Computed values

* Si: the Si(001) surface with 1 As, 1 Si and 2 H added, structure ce8c2a: PBEsol E − E_start -0.66 eV